Simulation summary

Crystal & Symmetry & Case & Theory & Remark & Calculated energy gap [eV] \\
\hline
Al5PAs2Sb2 & No. 44 & - & hybrid DFT (HSE06) & - & 1.6 \\
V-Ag-Zn compound V2Ag3Zn & No. 123 & - & PBEsol+SOC & not the ground state; doubtful & 0.0 \\
Mg3InGaO6 (magnesium indium gallium oxide) & No. 160 & - & DFT (LDA) & - & 2.3 \\
VH & Cccm & - & PBEsol+DMFT & - & 0.0 \\
AgAl5 & C2/m & on the lattice of NiAl5 & optB86b-vdW & - & 0.0 \\
Sn2SeS3 & R-3m & - & rVV10 & - & 0.4 \\
Cu-Al compound CuAl5 & No. 123 & - & hybrid DFT (HSE06) & - & 0.0 \\
PSeCl & No. 156 & using the AsSeCl cell parameters & HSE06+D3 & - & 1.4 \\